First-principles data

compound; case; method; remark; log10 of the net rate per site in s⁻¹, ignoring competing reactions (150 °C); log10 of the net rate per site in s⁻¹, ignoring competing reactions (250 °C); log10 of the net rate per site in s⁻¹, ignoring competing reactions (350 °C); log10 of the net rate per site in s⁻¹, ignoring competing reactions (450 °C)
a-SiO₂ slab with 4.1 surface OH per nm²; reaction OH* + triazole → C2H2N3* + H2O (triazole = 1,2,4-triazole), supercell area 1.45 nm², p_gas = 10 Pa; transition-state theory on rev-vdW-DF2//r2SCAN+rVV10; "this method missed its lab check on sticking probabilities; one patch of a glass that a learned potential made; the slab has a lower form"; -5.0; -4.1; -3.7; -3.4